Computed values

1. pristine MgO(100), O atom (bonded to Mo, and to Mg of the surface; O-Mo 1.72 Å, O-surface Mg 2.13 Å) of intact adsorbed MoO2Cl2, θ = 0.71 nm⁻²: PBEsol ΔSCF on r²SCAN+rVV10 geometries (remark: not checked against measurements; a bond of the surface opens; less sure, as electrons probably drifted into a level that the hole pulls down) ΔEB(O 1s) relative to Mo-bonded O in MoO2Cl2 gas -3.10 eV
2. near-interface Si dangling bond with three Si back-bonds at Al2O3/Si(001), 0.9 Å into the Si from interface 1, the upper (001) face of Si against Al2O3, total charge 0, reaction: Si• + HF → Si-F + H: RPBE + transition-state theory with a kT/h prefactor (remark: one path at one site in one model; the released atom ends up bonded, not free; more than one step, with one saddle converged; not checked against measurements) log10 of the ZPE-corrected reverse rate constant in s⁻¹ at 125 °C 9.4, log10 of the ZPE-corrected reverse rate constant in s⁻¹ at 400 °C 11.1